Simulation summary

Calculations on substitutional Ca on the Au site at the maximum of the generalized stacking fault energy (GSFE) curve for 1/6[112̄] slip on the (111) plane in cubic gold (Au) [#225] with PBEsol on r2SCAN geometries (remark: not checked against measurements) yield a segregation energy at the site closest to the fault plane (negative = bound) of -0.068 eV.